Calculated properties

According to r²SCAN, ZrIr in P4/mmm, tetragonal has a density of electronic states g(E) within roughly 0.2 eV on either side of the Fermi level of 0.860 states/eV per atom, an average Fermi velocity of 5.102 10⁵ m/s, a polycrystalline shear modulus in the Voigt-Reuss-Hill approximation of 54.20 GPa, a Young's modulus (Voigt–Reuss–Hill average) of 149.4 GPa, a stiffness matrix element C11 of 266.5 GPa and a stiffness matrix element C12 of 152.2 GPa.

At the MS1 level, PtMo2Si2 in C2/m, monoclinic shows a density of electronic states g(E) within roughly 0.2 eV on either side of the Fermi level of 0.759 states/eV per atom.

According to HSE06, tetragonal chromium monoboride (at 10 GPa) has a density of electronic states g(E) within roughly 0.2 eV on either side of the Fermi level of 0.307 states/eV per atom.

According to WC, CoNi3SiGe in P3m1 (at 6 GPa) has a density of electronic states g(E) within roughly 0.2 eV on either side of the Fermi level of 0.557 states/eV per atom.